Simulation summary

Crystal, Space group, Method, Result
Mg2MnCdS2Te2, Cm, SevenNet-0 (machine-learned potential), isotropic shear modulus μ (Hill approximation) 12.00 GPa; Hill-averaged Young's modulus 32.93 GPa; frequency of the highest optical mode at Γ in the computed cell 312.6 cm⁻¹; formation energy referenced to the Pmc21 phases of MgCdSTe and MgMnSTe -3.642 meV per atom; ν_VRH 0.372; polycrystalline P-wave velocity 3.883 km/s
La3InSn3, C2/m, PET-OMat-S (machine-learned potential), isotropic shear modulus μ (Hill approximation) 26.35 GPa; Hill-averaged Young's modulus 67.65 GPa; ν_VRH 0.284; polycrystalline P-wave velocity 3.579 km/s; transverse elastic wave velocity in the polycrystal 1.967 km/s; θ_D from elastic constants 208.0 K